Computed values

DFT-HSE06 predicts that a neutral H interstitial in Y2Pt4Ge3Si (P-4m2) (30-atom cell) has an electronic DOS in a window of about ±0.4 eV centered on the Fermi energy of 0.301 states/eV per atom.

HISS gives the (010) surface plane of Ta₅Mo (Cmmm) (6.9 Å film) a work function φ of 5.03 eV.

DFT (LDA) gives the (10-10) surface of Co5Pd (P-3m1) (6.6 Å film) (remark: doubtful: it includes the strain energy of another functional's geometry) a surface formation energy of 2.91 J m-2.

r2SCAN+rVV10 gives PbBi₂S₄ (R3̄m) a hole eff. mass (directional harmonic avg.) of 0.694 m_e.

DFT-PBEsol predicts that CdMg₄ZnO₆ (Cm) (remark: doubtful) has a hole eff. mass (directional harmonic avg.) of 2.327 m_e.

DFT-r2SCAN gives Ge substituting for Ga in Ti3Ga (Pm-3n) (1 in 8) an energy of substitution of -0.36 eV.

DFT-PBEsol gives InGaAl₄Sb₆ (Cm) a hole eff. mass (directional harmonic avg.) of 0.118 m_e.

PET-OMat-S (machine-learned potential) predicts that a neutral La interstitial in LaRu2GeP (I4mm) (25-atom cell, from the pure elements) has a formation enthalpy of 6.11 eV.